Q: What does r²SCAN+rVV10 give for H-passivated Si(110) (one H per top Si atom) in which 9.6 H/nm² have been swapped for Br (A = 1.25 nm² per surface cell) (remark: a rebuilt layer, which a real surface needn't reach)?
A: The mean net atomic charge (Bader) of added Br with 1 Si neighbors is -0.67 e and the average Br–Si distance for added Br with 1 bonded Si neighbours is 2.229 Å.

Task: estimate the HSE06 on r²SCAN+rVV10 geometries result for a 5-layer stack of WSe2 in AbA CaC BcB CbC BaB stacking (site order: bottom to top, uppercase = anion) (remark: not checked against measurements).
Answer: computed band gap 1.6 eV

Q: What does DFT (LDA) give for P21/c Hf0.5Zr0.5O2 with 6.25% of the cations replaced by Er, charge-balanced by O vacancies at 1.56% site concentration (+2% biaxial strain relative to the polar phase's (001) plane, lowest-energy orientation for this phase, one Hf15Zr15Er2O63 SQS cell) (remark: not checked against measurements)?
A: The smallest of the three pseudocubic lattice parameters is 5.111 Å, the b_pc (a_pc ≤ b_pc ≤ c_pc) is 5.115 Å and the longest pseudocubic lattice constant is 5.310 Å.

Task: estimate the r²SCAN+rVV10//rev-vdW-DF2 result for the reaction Ir(CH2CHCH2)3(g) + 3/2 H2(g) → Ir(s) + 3 CH3CHCH2(g) (remark: this method missed its lab check, putting depositions too far uphill).
Answer: reaction energy (electronic) -2.32 eV, reaction free energy ΔG(T = 200 °C, p_i = 1 bar for each gas) -3.01 eV, reaction free energy ΔG(T = 300 °C, p_i = 1 bar for each gas) -3.20 eV and reaction free energy ΔG(T = 400 °C, p_i = 1 bar for each gas) -3.37 eV

Q: What does r²SCAN on r²SCAN+rVV10 geometries give for a C atom (bonded to 3 H and N; C-N 1.42 Å; one of 2 alike) of intact adsorbed ZrCp(NMe2)3 on Ru(0001) with a quarter monolayer of atomic oxygen adsorbed at hcp hollows in a (2×2) arrangement (coverage 0.99 × 10¹⁴ cm⁻²)?
A: The Bader charge on C in the ground state is 0.37 e, the atoms-in-molecules (AIM) charge on C with the core vacancy present and its charge counted is -0.74 e and the Bader electrons gained by the adsorbate upon core-hole creation (overestimates the charge transfer) is 0.53.

Task: estimate the PBE0-D3(BJ) on r²SCAN+rVV10 geometries result for the reaction Si-CH3 + HCl → Si-Cl + CH4 of one molecule with one Si-CH3 bond in hydrogenated amorphous silicon carbonitride (SiCN:H) with 39% H (modelled as Si36N22C28H54) (at one 1.87 Å bond picked for a low transition state, with the attacked Si bonded to 1 N and 3 C, and the leaving C to 3 H and 1 Si at angles of 111°, 111° and 112° to the bond) (remark: the glass is a bond-switching model).
Answer: computed electronic gap of the cell at k = 0 before the gas molecule enters 5.39 eV, computed band gap E_g of the simulation cell (Γ point, pre-reactive complex) 5.40 eV and computed band gap E_g of the simulation cell (Γ point, product) 5.37 eV

Q: What does r²SCAN with HSE06 band edges give for Ru_Ta in orthorhombic tritantalum pentanitride (site 8f (6 N, ⟨d⟩ = 2.09 Å), chemical potentials of the pure elements) (remark: not checked against measurements)?
A: The E_form (E_F at midgap) is 6.03 eV and the preferred defect charge q with the electron chemical potential at mid-gap is 0.00 e.

Q: What does transition-state theory on r²SCAN+rVV10 give for the reaction Mo(MeCp)(CO)2(NO) → O* + C8H7MoNO2* (Mo(MeCp)(CO)2(NO) = dicarbonyl(methylcyclopentadienyl)(nitrosyl)molybdenum) at a full inhibitor layer of acetylacetone (enol) (bound by Hacac → C5H7O2* + ½ H2; 3.4 per nm²) on clean (100)-oriented TiN surface (1.78 nm² supercell, gas pressure 10 Pa) (remark: not checked against measurements; a product has no bond to the surface, and might desorb; its electronic state is in doubt; with estimated vibrations)?
A: The log10 of the backward rate constant (s⁻¹) at 250 °C is -10.7.

Task: estimate the DFT (r2SCAN) result for an O atom (bonded to 2 In, 1 Ga and 1 Zn; 2.64 Å from the defect) at interstitial H (charge +1; as a hydroxyl; nearest metals Zn at 2.6 Å, Ga at 2.7 Å, In at 2.7 Å, Zn at 2.7 Å and Zn at 2.8 Å) in amorphous InGaZnO4 (cooled at 270 K/ps) (remark: such values missed their lab check; a learned potential made the glass; the sign means little, as η is near 1).
Answer: C_Q(¹⁷O) -0.72 MHz and EFG tensor asymmetry 0.99

Task: estimate the harmonic transition-state theory on optB88-vdW//rev-vdW-DF2 result for Mo(CH3)Cl* → MoCl* + CH3* on Mo(321) (remark: the same calculation in rev-vdW-DF2 missed its lab check on barriers).
Answer: log10(k_f/s⁻¹) at 200 °C 10.9, log10(k_f/s⁻¹) at 300 °C 11.3, log10(k_f/s⁻¹) at 400 °C 11.5 and log₁₀(k_−1/s⁻¹), reverse step, per site with θ = 1 for each reacting adsorbate, T = 300 °C 7.5

Q: What does optB88-vdW//rev-vdW-DF2 give for CH3NH2(ads) → CH3NH(ads) + H(ads) on Al-terminated RuAl(100) (remark: the same calculation in rev-vdW-DF2 missed its lab check; the program warned about an electronic state)?
A: The energy barrier for the surface reaction from the adsorbed initial state is 1.02 eV.

Task: estimate the PBEsol (partly with r²SCAN force constants) + T-matrix and Boltzmann transport result for N_As in B3 aluminium arsenide (BTE-RTA at 300 K, neutral defect density of 1e20 cm^-3) (remark: the same calculation in r2SCAN missed its lab check).
Answer: cut-off frequency below which phonon modes account for 50% of the lattice heat conduction 1.5 THz and phonon MFP Λ at κ_cum/κ_L = 50% 470 nm